* GaHf2As3 (P-4m2): DFT (r2SCAN) volume 19 Å³/atom
* AuSrBa3 (Cm): DFT (r2SCAN) volume 51 Å³/atom
* Zn2MgLa3 (P4/mmm): DFT (r2SCAN) volume 28 Å³/atom
* Tl2InCrCl6 (R-3): r²SCAN+U+rVV10 volume 27 Å³/atom